Task: estimate the r2SCAN with spin–orbit coupling result for YCsTeSe in R3m.
Answer: VB spin splitting 1 meV and conduction-band spin splitting 0.00 meV

Task: estimate the r2SCAN with spin–orbit coupling result for SrTeO3 in Pnma.
Answer: VB spin splitting 0.00 meV, spin-splitting parameter α of the valence band 0.00 eV Å, conduction-band spin splitting 0.00 meV and CB spin-splitting coefficient α 0.00 eV Å

Task: estimate the r2SCAN with spin–orbit coupling result for InTe (indium telluride) in P-6m2.
Answer: VB spin splitting 0.00 meV and conduction-band spin splitting 0.00 meV

Q: What does r2SCAN with spin–orbit coupling give for (H3O)Al(H5O2)F5·2H2O in Pc?
A: The VB spin splitting is 0.00 meV and the conduction-band spin splitting is 0.00 meV.

Q: What does r2SCAN with spin–orbit coupling give for CdZn2B2O6 in P1?
A: The VB spin splitting is 0.00 meV and the conduction-band spin splitting is 0.00 meV.

Q: What does r2SCAN with spin–orbit coupling give for GeTe2 in I-42d?
A: The VB spin splitting is 42 meV, the spin-splitting parameter α of the valence band is 0.64 eV Å and the conduction-band spin splitting is 17 meV.

Q: What does r2SCAN with spin–orbit coupling give for LiSrAcS3 in P21/m?
A: The VB spin splitting is 0.00 meV, the spin-splitting parameter α of the valence band is 0.00 eV Å, the conduction-band spin splitting is 0.00 meV and the CB spin-splitting coefficient α is 0.00 eV Å.

Q: What does r2SCAN with spin–orbit coupling give for C19H15OP in P-1?
A: The VB spin splitting is 0.00 meV, the spin-splitting parameter α of the valence band is 0.00 eV Å, the conduction-band spin splitting is 0.00 meV and the CB spin-splitting coefficient α is 0.00 eV Å.

Q: What does r2SCAN with spin–orbit coupling give for Ca4BiI5 (calcium bismuth iodide) in C2/m?
A: The VB spin splitting is 0.00 meV, the spin-splitting parameter α of the valence band is 0.00 eV Å, the conduction-band spin splitting is 0.00 meV and the CB spin-splitting coefficient α is 0.00 eV Å.

Task: estimate the r2SCAN with spin–orbit coupling result for Rb2HfF6 (rubidium hafnium fluoride) in P42/mnm.
Answer: VB spin splitting 0.00 meV, spin-splitting parameter α of the valence band 0.00 eV Å, conduction-band spin splitting 0.00 meV and CB spin-splitting coefficient α 0.00 eV Å

Task: estimate the r2SCAN with spin–orbit coupling result for LaNI in C2/m.
Answer: VB spin splitting 0.00 meV, spin-splitting parameter α of the valence band 0.00 eV Å, conduction-band spin splitting 0.00 meV and CB spin-splitting coefficient α 0.00 eV Å

Q: What does r2SCAN with spin–orbit coupling give for CsCdAlCl6 (cesium cadmium aluminum chloride) in P312?
A: The VB spin splitting is 6 meV and the conduction-band spin splitting is 0.00 meV.

Task: estimate the r2SCAN with spin–orbit coupling result for RbLi2ScSb2 (rubidium lithium scandium antimonide) in P-3m1.
Answer: VB spin splitting 0.00 meV, spin-splitting parameter α of the valence band 0.00 eV Å, conduction-band spin splitting 0.00 meV and CB spin-splitting coefficient α 0.00 eV Å

Task: estimate the r2SCAN with spin–orbit coupling result for Rb3Tl3PbO8 (rubidium thallium lead oxide) in R-3m.
Answer: VB spin splitting 0.00 meV, spin-splitting parameter α of the valence band 0.00 eV Å, conduction-band spin splitting 0.00 meV and CB spin-splitting coefficient α 0.00 eV Å

Q: What does r2SCAN with spin–orbit coupling give for MgGaF5 (magnesium gallium fluoride) in C2221?
A: The VB spin splitting is 14 meV and the conduction-band spin splitting is 0.00 meV.

Q: What does r2SCAN with spin–orbit coupling give for C12H17N3O2 in P-1?
A: The VB spin splitting is 0.00 meV, the spin-splitting parameter α of the valence band is 0.00 eV Å, the conduction-band spin splitting is 0.00 meV and the CB spin-splitting coefficient α is 0.00 eV Å.

Task: estimate the r2SCAN with spin–orbit coupling result for ordered Cd0.5Zn0.5S in P3m1.
Answer: VB spin splitting 0.00 meV and conduction-band spin splitting 0.00 meV

Q: What does r2SCAN with spin–orbit coupling give for RhSbS3 in Pnma?
A: The VB spin splitting is 0.00 meV, the spin-splitting parameter α of the valence band is 0.00 eV Å, the conduction-band spin splitting is 0.00 meV and the CB spin-splitting coefficient α is 0.00 eV Å.

Task: estimate the r2SCAN with spin–orbit coupling result for LiCuAl2S4 (lithium copper aluminum sulfide) in I-4.
Answer: VB spin splitting 29 meV and conduction-band spin splitting 0.00 meV

Q: What does r2SCAN with spin–orbit coupling give for HfTl2Te3O12 in R-3m?
A: The VB spin splitting is 0.00 meV, the spin-splitting parameter α of the valence band is 0.00 eV Å, the conduction-band spin splitting is 0.00 meV and the CB spin-splitting coefficient α is 0.00 eV Å.

Q: What does r2SCAN with spin–orbit coupling give for NaLuRuH6 in F-43m?
A: The VB spin splitting is 53 meV and the conduction-band spin splitting is 0.00 meV.

Task: estimate the r2SCAN with spin–orbit coupling result for VCs2Se2S in C2/m.
Answer: VB spin splitting 0.00 meV, spin-splitting parameter α of the valence band 0.00 eV Å, conduction-band spin splitting 0.00 meV and CB spin-splitting coefficient α 0.00 eV Å

Q: What does r2SCAN with spin–orbit coupling give for La2C3N6 in C2/m?
A: The VB spin splitting is 0.00 meV, the spin-splitting parameter α of the valence band is 0.00 eV Å, the conduction-band spin splitting is 0.00 meV and the CB spin-splitting coefficient α is 0.00 eV Å.

Q: What does r2SCAN with spin–orbit coupling give for K2SeBr4 in I4/mmm?
A: The VB spin splitting is 0.00 meV, the spin-splitting parameter α of the valence band is 0.00 eV Å, the conduction-band spin splitting is 0.00 meV and the CB spin-splitting coefficient α is 0.00 eV Å.